Computed values

formula & symmetry & theory & result \\
\hline
WFe2 & P63/mmc & r2SCAN & linear strain along a (%) per 1% increase in volume 0.33; percent c-axis strain at 1% volumetric strain 0.33 \\
beta-K2SO4-type O4SeTl2 & - & r2SCAN & linear strain along a (%) per 1% increase in volume 0.35; per cent change in b-axis length for a unit-cell volume change of 1 per cent 0.04; percent c-axis strain at 1% volumetric strain 0.60 \\